DFT results

According to r2SCAN, GaAlIn2As2Sb2 (Pm, monoclinic) (remark: without LO-TO splitting) has a top optical phonon of 331 cm⁻¹.
At the PBEsol level, B4CO4 (I-4, tetragonal) (remark: without LO-TO splitting) shows a top optical phonon of 1159 cm⁻¹.